Simulation summary

PdTeI in P4_2/mmc, Br dopant on a Te site (Br(Te)), 1 out of 8; HISS (remark: doubtful: the cells may differ in a second way, such as a distortion that only some of them made, so their differences needn't come from the stated change); density of states within about 0.4 eV of the Fermi energy 0.236 states/eV per atom
YScAu2Ga2 in P-3m1, (11-20)-oriented surface, t_film = 4.4 Å; r2SCAN+SOC; surface energy 1.43 J m⁻²
roquesite (CuInS2), Te dopant on a Cu site (Te(Cu)), 1 out of 8; HSE06 hybrid DFT (remark: doubtful: a missing or small moment may come from starting with too little spin, or none); calculated largest energy gap near the Fermi level 0.795 eV; calculated occupied-unoccupied gap 0.000 eV [measured: undoped CuInS2 (chalcopyrite, I-42d): band gap 1.53 eV (300 K)]
stannite Cu2HgSnSe4 in I-42m; HSE06 hybrid DFT; calculated largest energy gap near the Fermi level 0.302 eV; calculated occupied-unoccupied gap 0.302 eV [measured: band gap 0.17 eV (tetragonal)]